Formula & Space group & System & Functional & Remark & Aluminum-27 nuclear quadrupole coupling eQV_zz/h [MHz] & net spin within the atom's Voronoi cell [electrons] \\
\hline
α-Al2O3 & R-3c & interstitial N, charge +2, spin 1/2, about C1 symmetry, nucleus: Al with 6 O at 1.84 to 2.03 Å, 2.6 Å from the atom with the most spin & PBEsol on HSE06 geometries & a lower, rearranged state exists & 4.69 & 0.007 \\